compound  system  functional  shortest nonbonded distance from adsorbate F to surface Ru [Å]  largest change in C-F bond length on adsorption [Å]
CF4 adsorbed on Ru(0001), with a full layer of H in fcc hollows  coverage 0.99 per nm², intact  r2SCAN+rVV10  3.64  -0.001